First-principles data

Within PBE, TiNbAl$_2$ in I4/mmm, No. 139 is found to have a density of states within about 0.2 eV of the Fermi level of 0.668 states/eV per atom and a mean Fermi velocity of 3.904 10⁵ m/s.
rock-salt LuS in Fm-3m was studied in PBEsol, where its density of states within about 0.2 eV of the Fermi level equals 0.404 states/eV per atom, its mean Fermi velocity equals 9.639 10⁵ m/s, its shear modulus (Hill average) equals 50.56 GPa, its Young's modulus (Hill average) equals 132.0 GPa, its elastic constant C11 equals 292.7 GPa and its elastic constant C12 equals 23.39 GPa.
LuCd in Pm-3m (on the lattice of LuZn) was studied in PBEsol, where its density of states within about 0.2 eV of the Fermi level equals 0.942 states/eV per atom and its mean Fermi velocity equals 3.607 10⁵ m/s.
Hf2TiZrN4 in I-4m2 was studied in PBE, where its density of states within about 0.2 eV of the Fermi level equals 0.352 states/eV per atom.